At the HSE06 (relaxed in HSE06) + transition-state theory with r2SCAN prefactors level, hydrogen interstitial (H_i) in amorphous Ga-Zn oxide with Ga:Zn = 1:1 (sample #4, 162 atoms) (remark: a learned potential made the glass; the activation energy is too high, to judge by measurements; the highest saddle's energy is only estimated) shows a common logarithm of the defect's effective diffusion coefficient in cm² s⁻¹, 100 °C, EF = EC, trapping at charge -1 included of -16.3, a common logarithm of the defect's effective diffusion coefficient in cm² s⁻¹, 200 °C, EF = EC, trapping at charge -1 included of -13.1, a common logarithm of the defect's effective diffusion coefficient in cm² s⁻¹, 300 °C, EF = EC, trapping at charge -1 included of -11.1 and a common logarithm of the defect's effective diffusion coefficient in cm² s⁻¹, 400 °C, EF = EC, trapping at charge -1 included of -9.7.
According to r2SCAN meta-GGA, C on B's site next to Mg on B's site in BN (F-43m) (charge 0, Cs symmetry, atom: the defect's C, with 4 N as neighbours) has a highest local vibrational mode (LVM) frequency with only this atom allowed to move of 1024 cm⁻¹, an Einstein wavenumber along the intermediate principal axis (all other atoms fixed) of 927 cm⁻¹ and a lowest vibrational wavenumber from the single-atom partial Hessian (all other atoms frozen) of 911 cm⁻¹.
According to ωB97M-V/C-PCM//B3LYP-D4, the aqueous cleavage of the Al-Sb bond of Al(OH)2(H2O)-SbH2 (a cluster model of AlSb) by H3PO4 (3 further explicit waters, etchant at 1 mol/L, a path on which the metal first binds the new group) (remark: this method missed its lab check; includes the metal's uptake of water; the metal may hold too few waters) has a free-energy difference at 25 °C (first intermediate, with the bond intact and a non-water entering group attached to the metal, minus separated reactants) of -43.2 kJ mol⁻¹, a Gibbs free energy of TS2 (Al–Sb bond cleavage) relative to the separated reactants at 25 °C of -20.4 kJ mol⁻¹, a Gibbs energy of the second intermediate relative to the separated reactants (with the bond broken and a new group other than water on the metal, 25 °C) of -45.1 kJ/mol and a free energy of the third activated complex (H transfer) relative to the sum of the individual reactant free energies at 25 °C of -44.6 kJ mol⁻¹.
According to r2SCAN meta-GGA, an O atom (bonded to 1 In, 1 Ga and 2 Zn; to 1 In, 1 Ga and 1 Zn without the defect; 3.55 Å from the defect) at an O vacancy with one H 3.5 Å away (charge -1; as H on metal; the missing O was bonded to 2 In and 1 Ga; the metals nearest to the vacant site are In at 1.7 Å, In at 1.8 Å, In at 2.1 Å, In at 3.0 Å and In at 3.6 Å) in non-crystalline In–Ga–Zn oxide with [In]:[Ga]:[Zn] = 4:1:1 (remark: not checked against measurements; a learned potential made the glass; it may ionize in a larger cell; metals trap two of the electrons, and in HSE06 such forms are almost never as stable as charge +1; without the cell's charged background, about 0.2 eV higher per unit of positive charge; with the core hole its sign may differ) has an initial-state O 1s core-level binding energy shift relative to the O average in the defect-free film of 0.19 eV and an initial-state oxygen 1s core-electron binding energy minus that of the same atom without the defect of -0.10 eV.
According to transition-state theory with Eckart tunneling on CCSD(T)//ωB97X-D3(BJ), the reaction of WO2Cl2 with CH3CH2OH to form WO2(CH3CH2O)Cl and HCl in the gas phase (remark: the same calculation in ωB97M-V missed its lab check on rates; its basis overbinds saddles with such heavy atoms, so the barrier is probably too low) has a log10 k at 100 °C (high-pressure limit, k in cm³ molecule⁻¹ s⁻¹) of -16.6, a log10 k at 200 °C (high-pressure limit, k in cm³ molecule⁻¹ s⁻¹) of -16.3, a log10 k at 300 °C (high-pressure limit, k in cm³ molecule⁻¹ s⁻¹) of -16.0 and a log10 k at 400 °C (high-pressure limit, k in cm³ molecule⁻¹ s⁻¹) of -15.9.
At the r2SCAN meta-GGA level, a Ga atom (bonded to 4 O; 3.13 Å from the defect) at an O vacancy (charge +2; the missing O was bonded to 1 Ga and 2 Zn; nearest metals Zn at 2.2 Å, Zn at 2.3 Å, Ga at 2.7 Å, Ga at 3.1 Å and Zn at 3.3 Å) in amorphous Ga-Zn mixed oxide with a molar Ga-to-Zn ratio of 1:5 (remark: not checked against measurements; a learned potential made the glass; includes a lasting rearrangement of the glass; without the cell's charged background, about 0.2 eV higher per unit of positive charge; with the core hole its sign may differ) shows an initial-state Ga 1s core-level binding energy shift relative to the Ga average in the defect-free film of 0.39 eV and an initial-state gallium 1s core-electron binding energy minus that of the same atom without the defect of 0.30 eV.
According to r2SCAN+rVV10, the reaction SiH2Cl2 → SiH2Cl* + Cl* (dissociative adsorption) on bare wurtzite ZnO(10-10) (1.34 nm² supercell) (remark: the path is probably at a poor site) has a calculated energy gap of the thin slab including surface states with the products bound to the surface of 1.27 eV.
At the r2SCAN ΔSCF on HSE06 geometries level, a C atom (bonded to 2 H at 1.09 to 1.10 Å and 2 Si at 1.91 to 1.97 Å; bonded to the added H; 1.3 Å into the amorphous SiO2 from the interface at the Si face (0001) of 4H-SiC) at interstitial H (charge -1; 1.5 Å into the amorphous SiO2 from the interface at the Si face (0001) of 4H-SiC) in a stack of nitrided SiO2 on the polar faces of 4H-SiC (remark: atoms' shifts narrowly missed their lab check; one small model of the interface; includes a wider rearrangement of the stack; atoms move off their sites; includes this model's interface dipole) shows a C 1s BE shift (reference: mean peak position inside defect-free 4H-SiC) of -0.17 eV.
According to HSE06 ΔSCF on r2SCAN+rVV10 geometries, a C atom (in C2H6In; bonded to 3 H and In; one of 2 alike) of the adsorbed product of the step O-H* + InMe3 → O-InMe2* + CH4 on GaAs(110) with one OH on each surface Ga atom and one H on each surface As atom (adsorbed at a surface density of 0.74 × 10¹⁴ per cm²) (remark: its lab check passed, but had no case like this; the surface is metastable, as it has a lower form; the product may have lower forms) has a BE(C 1s) relative to E_vac of the surface prior to adsorption (single-line experimental calibration) of 288.27 eV.
At the r2SCAN+rVV10 level, a shorted capacitor of polar (Pca21) Hf0.5Zr0.5O2 (001) between O-ended RuO2(100) electrodes (8 cation planes thick, ordered alloy, rutile RuO2 strained to fit the film, abrupt single-domain model, polarization counted from cubic fluorite, with 1/2 H added for each outermost cation at its top interface, polarized toward the top interface, planes counted from the interface that the polarization points away from) (remark: not checked against measurements; an electrode reconstructed) shows an out-of-plane polar displacement of cations relative to anions in cation layer 2 of 0.16 Å, an out-of-plane polar displacement of cations relative to anions in cation layer 3 of 0.21 Å, an out-of-plane polar displacement of cations relative to anions in cation layer 4 of 0.22 Å, an out-of-plane polar displacement of cations relative to anions in cation layer 5 of 0.22 Å, an out-of-plane polar displacement of cations relative to anions in cation layer 6 of 0.22 Å and an out-of-plane polar displacement of cations relative to anions in cation layer 7 of 0.22 Å.
At the PW6B95-D3(BJ)//ωB97X-D3(BJ) level, the post-reactive complex for SiH2I2 + In(CH3)3 → SiHI2CH3 + InH(CH3)2 (ligand exchange, gas phase) (2S+1 = 1) (remark: not checked against measurements) shows a 298 K enthalpy referenced to the isolated reactants of -62.7 kJ mol⁻¹.
At the r2SCAN+rVV10 level, the reaction Si-CH3 + HBr → Si-Br + CH4 of one molecule with one Si-CH3 bond in hydrogenated amorphous silicon carbide (SiC:H) with 42% H (modelled as Si40C44H60) (at one 1.86 Å bond picked as typical, with the attacked Si bonded to 4 C, and the leaving C to 3 H and 1 Si at angles of 107°, 113° and 114° to the bond, at the transition state) (remark: the glass is a bond-switching model; the highest of 2 saddles) shows a magnitude of the imaginary frequency with all other glass atoms fixed of 62 cm⁻¹, a Si–C distance (attacked atom to leaving atom) of 3.19 Å, an interatomic distance from the attacked Si center to the Br of the reacting molecule of 3.51 Å, a r(Br_mol···H_transferred) of 2.62 Å and a C(leaving)–H(transferred) distance of 1.08 Å.
According to r2SCAN ΔSCF on r2SCAN+rVV10 geometries, an N atom (bonded to 2 C, and to Ti of the surface; one of 2 alike) of intact adsorbed Sn(NMe2)4 on bare C54-TiSi2(001) (coverage 0.64 per nm²) (remark: not checked against measurements; the thin slab distorts; the surface is metastable, as it has a lower form; partly dissociated, with a bond stretched by over 18%; at best metastable, as a reacted form is lower) has a vacuum-referenced N 1s binding-energy shift (using the adsorbate-free surface work function) relative to N bonded to 2 C and Sn in gaseous Sn(NMe2)4 of -1.63 eV, a ΔEB(N 1s), initial-state part (vs. N bound to 2 C and Sn in gas-phase Sn(NMe2)4, adsorbate-free surface WF added) of 0.71 eV and a final-state (screening) part of the N 1s shift (relative to N bonded to 2 C and Sn in gaseous Sn(NMe2)4, after adding the adsorbate-free surface's work function) of -2.34 eV.
At the HSE06//r2SCAN+rVV10 level, the reaction O(surface) + 2 HBr(g) → 2 Br(surface) + H2O(g) on Br-substituted anatase TiO2(001), with 7.0 O/nm² of the initially bare surface replaced by 2 Br per O (1.28 nm² surface cell) (remark: not checked against measurements; a rebuilt layer, which a real surface needn't reach; the starting surface has a lower form) shows a mean energy of reaction for building up this coverage from zero of -0.71 eV and a mean reaction energy between 5.5 nm⁻² and this coverage of 0.52 eV.
At the r2SCAN meta-GGA level, tetragonal (P42/nmc) Hf0.5Zr0.5O2:Gd,F with Gd at a cation-site fraction of 12.5% and F at an anion-site fraction of 6.25% (cell and ions relaxed to zero stress, single Hf14Zr14Gd4O60F4 SQS cell) (remark: not checked against measurements; the tetragonal cell is distorted, and is tetragonal only on average) shows a ⟨ε∞⟩ of 4.70.
According to HSE06-D3(BJ)//r2SCAN+rVV10 with a ωB97M-V cluster correction, the reaction O-Ga(NMe2)2* + NH3 → O-Ga(NH2)(NMe2)* + HNMe2 (co-reactant's ligand exchange; following O-H* + Ga(NMe2)3 → O-Ga(NMe2)2* + HNMe2; the grafted Ga is bonded to one O and one OH of the surface) on SiO2(101) (α-cristobalite, 4.9 single silanols/nm²) (1.63 nm² supercell) (remark: r2SCAN+rVV10 missed its lab check on barriers; a barrierless path may exist; a higher saddle may lie on the way; the path ends above the lowest product, and the step's own rise may be far lower; the saddle covers only a later part of the step) has an effective activation barrier E_eff (maximum height of any state above any preceding state, desorption included) of 1.42 eV.
At the r2SCAN-D4//ωB97X-D3(BJ) level, the gas-phase dissociative ionization e⁻ + WCl5(NHtBu) → WCl4(NHtBu) + Cl⁺ + 2 e⁻ (remark: not checked against measurements) shows a 0 K thermochemical limit for the reaction of 15.28 eV.
According to r2SCAN meta-GGA, a complex of a chlorine substitutional on carbon and an arsenic substitutional on silicon (Cl_{C}–As_{Si}) in 4H-silicon carbide (most stable configuration of each charge state) (remark: not checked against measurements) has a minimum principal component of the elastic dipole tensor for q = 0 (positive = expansive) of 21.1 eV, a second-largest principal component of the elastic dipole tensor for charge state 0 (positive if the defect expands the lattice) of 24.8 eV and a maximum eigenvalue of the elastic dipole tensor Pij for q = 0 (positive = expansive) of 26.5 eV.
According to rev-vdW-DF2//r2SCAN+rVV10, the reaction Zr* + 4 F* + 2 N2H4(g) → Zr vacancy + ZrF4(N2H4)2(g) at a top Zr atom (originally bonded to 6 F) on (100)-oriented β-ZrF4 surface (1.54 nm² surface cell) (remark: not checked against measurements) has an overall reaction energy, normalized per atom removed of 0.59 eV.
According to HSE06 hybrid DFT, F on O's site in amorphous In-Ga-Zn oxide (In:Ga:Zn = 2:1:3) (at an O site originally bonded to Zn at 1.98 Å, Zn at 2.08 Å, In at 2.17 Å, In at 2.22 Å) (remark: a learned potential made the glass; not checked against measurements; one site in one model) has a Fermi level, counted upwards from the conduction band minimum, at which the ion takes two electrons and parts into a neutral O vacancy and a distant ion (charge +1) of 1.03 eV.
According to r2SCAN molecular dynamics, one impact of a neutral 15 eV Ar atom on (2×1)-reconstructed Si0.5Ge0.5(100) surface with every dimer atom capped by a single Cl (0° incidence, targeted 0.1 Å from the highest atom, which is Cl, passing 0.10 Å from Cl 2.0 Å over the top and 0.75 Å from Ge level with the top, 0 K slab, z positive into the surface from the host's highest atom) (remark: one trajectory, not a mean) has a slab kinetic energy at 81 fs of 8.22 eV, a slab kinetic energy at 123 fs of 4.12 eV and a slab kinetic energy at 501 fs of 4.86 eV.
At the LC-ωPBE-D3(BJ)/SMD//B3LYP-D4 level, the aqueous cleavage of the Sc-N bond of Sc(OH)2(H2O)-NHSc(OH)2(H2O) (a cluster model of ScN) by H2O2 (keeping its O-O bond) (3 further explicit waters, etchant at 1 mol/L, a path on which the metal first binds the new group) (remark: this method missed its lab check; includes the metal's uptake of water; the metal may hold too few waters; forms with a further bridge, which can be much lower, were left out) shows a ΔG of the reactant complex vs. separated reactants (25 °C) of -61.9 kJ mol⁻¹, an activation free energy ΔG‡ from the isolated reactants to TS1 at 25 °C (H transfer with formation of the Sc-O bond) of -30.4 kJ mol⁻¹, an intermediate free energy referenced to the free reactants (bond not yet broken, entering group other than water bonded to the metal, 25 °C) of -79.6 kJ mol⁻¹, a G(TS2) − G(separated reactants) for Sc–N bond breaking with H transfer at 25 °C of -24.1 kJ mol⁻¹ and a Gibbs free energy change from the separated reactants to the product complex at 25 °C of -134.2 kJ mol⁻¹.
According to B2GP-PLYP-D3(BJ)//ωB97X-D3(BJ), gaseous TeCl(OSiMe3) (name: chloro(trimethylsiloxo)tellurium) (remark: not checked against measurements) has a vertical ionization energy of 8.18 eV, an AIE of 7.89 eV, a vertical first electron affinity of 0.40 eV, an electron affinity E(optimized neutral) − E(optimized anion) of 2.16 eV and a first VDE of the corresponding monoanion of 3.39 eV.
According to r2SCAN+rVV10, the reaction Cu(CO)* + CO(g) → Cu(CO)2* at a top Cu atom (originally bonded to 3 Cl) on (110)-oriented CuCl surface (1.60 nm² surface cell) (remark: not checked against measurements; a state may be metastable; the whole slab distorted, so it may not be the real surface) has a ΔE of ligand uptake of -0.55 eV.
At the DD-PBE0 on HSE06 geometries level, a complex of iron at an interstitial site and gold on a lattice site (Fe_{i}–Au_{Si}) in silicon (charge 0, spin 3/2, about Cs symmetry, nucleus: Si with 4 Si at 2.34 to 2.35 Å, 4.74 Å from the atom with the most spin, mean of 2 alike) (remark: the isotropic part lacks core polarization) shows an A_iso(²⁹Si) of -6.03 MHz and a b(²⁹Si) (A∥ = a + 2b) of -1.27 MHz.
At the r2SCAN+rVV10 on rescaled rev-vdW-DF2 geometries level, inward diffusion of S at the Pd(111) surface (1.7 S atoms/nm², from its most stable site up to 2.15 Å deep to that 2.15 to 4.3 Å deep) (remark: not checked against measurements; a host atom moved far off its site; the saddle leads to a state with a displaced host atom) shows an overall barrier height excluding zero-point energy of 1.68 eV.
According to r2SCAN meta-GGA, K solute in hafnium (P6_3/mmc, no. 194) (remark: this method missed its lab check on differences between solutes) has an equilibrium activation enthalpy of vacancy-assisted diffusion, with its most stable site as the zero of energy of 3.15 eV.
According to RPBE//rev-vdW-DF2, Cp-to-CHCHCHCHCH conversion on Cu(111) (both species adsorbed) has an intrinsic activation energy of the surface step, from the adsorbed reactant of 2.07 eV.
At the r2SCAN meta-GGA level, Ir_{i} migration in titanium monosilicide (Pnma, no. 62) (lattice constants b < c < a) (remark: not checked against measurements) shows a diffusion barrier along [010] of 1.72 eV, an activation energy for migration in three dimensions of 1.75 eV and a solution energy at the highest saddle point, relative to bulk Ir of 4.76 eV.
At the r2SCAN meta-GGA level, a ruthenium substitutional on hafnium (Ru_{Hf}) in hafnium carbide (Fm-3m, no. 225) (remark: not checked against measurements) shows a dissolution energy of Ru with elemental bulk Ru and Hf as reference states of 4.35 eV.
At the LAK on r2SCAN geometries level, an O atom (bonded to 2 In, 1 Ga and 1 Zn; 3.25 Å from the defect) at interstitial H (charge -1; as a hydroxyl; nearest metals Ga at 2.3 Å, Ga at 2.6 Å, Zn at 2.6 Å, Ga at 2.7 Å and In at 2.9 Å) in amorphous In-Ga-Zn oxide (In:Ga:Zn = 3:2:1) (remark: such values missed their lab check; a learned potential made the glass; it may ionize in a larger cell; metals trap two of the electrons, and in HSE06 such forms are almost never as stable as charge +1) shows a ¹⁷O quadrupole coupling constant (C_Q) of 3.56 MHz.
At the r2SCAN meta-GGA level, a Zn atom (neighbours O at 1.94, 2.04 and 2.06 Å; H at 1.62 Å; nearest metal In at 3.02 Å; 1.62 Å from the defect) at an O vacancy holding one H (charge -1; as H on metal; the missing O was bonded to 1 In, 1 Ga and 2 Zn; nearest metals Ga at 2.0 Å, Zn at 2.1 Å, Zn at 2.1 Å, In at 2.5 Å and Ga at 3.3 Å) in non-crystalline In–Ga–Zn oxide with [In]:[Ga]:[Zn] = 3:1:2 (remark: not checked against measurements; a learned potential made the glass; it may ionize in a larger cell; metals trap two of the electrons, and in HSE06 such forms are almost never as stable as charge +1; without the cell's charged background, about 0.2 eV higher per unit of positive charge; with the core hole its sign may differ) shows an initial-state Zn 1s core-level binding energy shift relative to the Zn average in the defect-free film of 0.53 eV and an initial-state zinc 1s core-electron binding energy minus that of the same atom without the defect of 0.49 eV.